Simulation summary

[r²SCAN] a-InGaZnO4 at a low density of 5.53 g/cm³, O atom (bonded to 3 In and 1 Zn; 2.49 Å from the defect) at an O vacancy (charge +2; the missing O was bonded to 3 In and 1 Ga; nearest metals In at 1.7 Å, Ga at 2.5 Å, In at 2.5 Å, In at 2.6 Å and Zn at 3.0 Å) (remark: such values missed their lab check; a learned potential made the glass; includes a lasting rearrangement of the glass): oxygen-17 quadrupolar coupling C_Q = 3.46 MHz, electric field gradient asymmetry parameter = 0.64